DFT results

TaMoN2 (space group P-6m2) by AM05 -> density of states within about 0.2 eV of the Fermi level 0.506 states/eV per atom, mean Fermi velocity 3.620 10⁵ m/s
WLaSrTlO6 (space group F-43m), on the lattice of KSrLaWO6 by PBE -> mean distance to the nearest neighbour 2.203 Å, mean distance from the Tl site to its 12 nearest neighbours 3.050 Å
Ru3TiO8 (space group P2/m), -2% biaxial strain in the (001) plane by SevenNet-l3i5 (machine-learned potential) -> energy relative to the unstrained cell 5.428 meV/atom, mean in-plane stress, positive in tension -3.752 GPa
Cd2SeTe (space group P-4m2), -0.8% biaxial strain in the (001) plane by PBE+SOC -> energy relative to the unstrained cell 0.502 meV/atom, mean in-plane stress, positive in tension -0.308 GPa
2H-InCuO2 (space group P6_3/mmc), +3% uniaxial strain along [0001], other dimensions held by mBJ -> computed smallest direct gap 1.372 eV
ordered In0.5GaAl0.5O3 (space group R3), +3% biaxial strain in the (0001) plane, other dimensions held by PBE -> energy relative to the unstrained cell 25.93 meV/atom, mean in-plane stress, positive in tension 12.84 GPa
Zn3HgMg2Te6 (space group P3m1) by PET-MAD-S 1.6 (machine-learned potential) -> elastic constant C44 13.93 GPa
MnI2 (space group C2/m) by rev-vdW-DF2 -> hole mass (harmonic mean over directions) 0.653 m_e, largest spin moment on one atom 4.295 μB; vs observed: MnI2 (hexagonal, P-3m1): ordered moment = 4.6 μB (for Mn, neutron diffraction)